First-principles data

compound, symmetry, system, method, result
trigonal ordered In₀.₅Ga₀.₅Te, P3m1, "(0001) biaxial strain, ε = -1.2%", r2SCAN+D3(BJ), min. optical phonon freq. at Γ (imag. as negative) 16.03 cm⁻¹
monoclinic ordered Sn₀.₅Si₀.₁₂₅Ge₀.₃₇₅, Cm, +1% [001] uniaxial strain, GFN1-xTB (tight binding), min. optical phonon freq. at Γ (imag. as negative) 31.37 cm⁻¹
monoclinic Al₆GaSb₃As₄, C2/m, -, PBEsol, min. optical phonon freq. at Γ (imag. as negative) 46.56 cm⁻¹
MgCrH6, R-3, -, PBEsol, min. optical phonon freq. at Γ (imag. as negative) -694.4 cm⁻¹
monoclinic Mg₃CaH₄N₄, P2, -, HSE06, min. optical phonon freq. at Γ (imag. as negative) 177.5 cm⁻¹
EuGe2-type BaSi₂, -, "(101̄0) plane strained biaxially by +1.5%, remaining dimensions unchanged", SOGGA, min. optical phonon freq. at Γ (imag. as negative) 139.8 cm⁻¹
L10 InMg, -, -, r²SCAN, min. optical phonon freq. at Γ (imag. as negative) 139.2 cm⁻¹
tetragonal La-Au-Ga compound La₃AuGa₂, P4/mmm, "(001) biaxial strain, ε = -0.75%", PBEsol, min. optical phonon freq. at Γ (imag. as negative) 51.97 cm⁻¹
monoclinic indium gallium aluminum phosphide (In₂GaAlP₄), Cm, -, PBEsol, min. optical phonon freq. at Γ (imag. as negative) 60.43 cm⁻¹
tetragonal Ir-Pt-Sn compound IrPtSn₄, P4/mmm, -, SG4, min. optical phonon freq. at Γ (imag. as negative) 88.69 cm⁻¹
LiCaCoH6, F-43m, -, r²SCAN, "min. optical phonon freq. at Γ (imag. as negative) 174.8 cm⁻¹; orientationally averaged electronic relative permittivity εr,∞ 3.967; zero-frequency electronic refractive index (directional average) 1.992; extraordinary minus ordinary refractive index 0.000"
tetragonal magnesium cadmium zinc sulfide (Mg₂CdZn₂S₅), I4̄m2, "(001) biaxial strain, ε = +1.5%", PBEsol, "min. optical phonon freq. at Γ (imag. as negative) 47.67 cm⁻¹; orientationally averaged electronic relative permittivity εr,∞ 5.268; zero-frequency electronic refractive index (directional average) 2.295; extraordinary minus ordinary refractive index -0.043"